At the PBE0-D3(BJ) level, the gas-phase reaction SiH2(NHtBu)2 → Si(NHtBu)2 + H2 (remark: the same calculation in ωB97M-V missed its lab check) shows an activation enthalpy at 298 K (one step) of 279.0 kJ/mol and an activation entropy at 298 K and 1 bar (one step) of 0 J/(mol K).
According to r2SCAN-D4//PBE0-D3(BJ), the gas-phase reaction B(OiPr)3 → B(OH)(OiPr)2 + propene (remark: not checked against measurements) has an activation enthalpy at 298 K (one step) of 237.3 kJ/mol.
At the ωB97M-V//PBE0-D3(BJ) level, the gas-phase reaction ZnH(OEt) → ZnH(OH) + C2H4 (remark: not checked against measurements) shows an activation enthalpy at 298 K (one step) of 252.5 kJ/mol, a Gibbs energy of activation at 298 K and 1 bar (one step) of 252 kJ/mol, a Gibbs energy of activation at 500 K and 1 bar (one step) of 251 kJ/mol and a Gibbs energy of activation at 700 K and 1 bar (one step) of 250 kJ/mol.
According to PW6B95-D3(BJ)//ωB97X-D3(BJ), the gas-phase ligand exchange Si(CH3)3(N(CH3)2) + Al(CH3)3 → Si(CH3)4 + Al(N(CH3)2)(CH3)2 (remark: not checked against measurements) has an activation enthalpy at 298 K (from separated reactants, singlet path) of 51.0 kJ/mol.
According to PBE0-D3(BJ), the gas-phase reaction B(OiPr)3 + H2O → B(OH)(OiPr)2 + iPrOH (remark: not checked against measurements; the barrier from the reactants' complex may be much higher) has an activation enthalpy at 298 K (one step, from separated reactants) of 84.2 kJ/mol and an activation entropy at 298 K and 1 bar (one step, from separated reactants) of -153 J/(mol K).
At the PBE0-D3(BJ) level, the gas-phase reaction GaMe2(NHiPr) → GaMe2(NH2) + propene (remark: not checked against measurements) shows an activation enthalpy at 298 K (one step) of 285.0 kJ/mol and an activation entropy at 298 K and 1 bar (one step) of 0 J/(mol K).
According to PBE0-D3(BJ), the gas-phase reaction NiI2 + NH3 → NiI(NH2) + HI (remark: not checked against measurements; the saddle lies below the separated products; the barrier from the reactants' complex may be much higher) has an activation enthalpy at 298 K (one step, from separated reactants) of 84.6 kJ/mol and an activation entropy at 298 K and 1 bar (one step, from separated reactants) of -110 J/(mol K).
At the ωB97M-V//PBE0-D3(BJ) level, the gas-phase reaction Ir(iPr-amd)(chd) + H2 → IrH(chd) + HiPr-amd (chd: 1,3-cyclohexadiene, iPr-amd: N,N'-diisopropylacetamidinato) (remark: not checked against measurements; the saddle lies below the separated products; oxidative addition wasn't searched) shows an activation enthalpy at 298 K (one step, from separated reactants) of 52.4 kJ/mol, a Gibbs energy of activation at 298 K and 1 bar (one step, from separated reactants) of 92 kJ/mol, a Gibbs energy of activation at 500 K and 1 bar (one step, from separated reactants) of 120 kJ/mol and a Gibbs energy of activation at 700 K and 1 bar (one step, from separated reactants) of 148 kJ/mol.